First-principles data

HISS + one-dimensional multiphonon theory with HSE06 coupling gives P on Si's site next to interstitial O in alpha-quartz SiO2 in P3221 (net spin 1 μB at charge 0 and 0 μB at charge -1, in a metastable form at charge -1) (remark: depends on where the coupling is taken; such values missed their lab check badly, and real capture can be far faster) a direct non-radiative multiphonon capture cross-section for electrons at room temperature, defect initially in charge state 0 of 6.4e-24 cm².
r²SCAN ΔSCF on r²SCAN+rVV10 geometries predicts that an O atom (in C2F3O2; bonded to C, and to Hf of the surface; one of 2 alike) of reacted CF3COOH (split into C2F3O2 (on Hf) and H (on O)) on bare monoclinic HfO2(-111) (coverage 0.76 per nm²) (remark: its lab check passed, but had no case like this; other products may be lower) has a binding energy Eb of the oxygen 1s level with respect to the vacuum level of the surface without adsorbates (calibrated to one measured line) of 537.71 eV, an oxygen 1s core-electron binding energy shift (ΔCEBE) from the same level in the substrate of 2.23 eV, an O 1s BE shift from the substrate line (initial-state part only) of 1.06 eV and an O 1s final-state shift vs. the substrate line of 1.17 eV.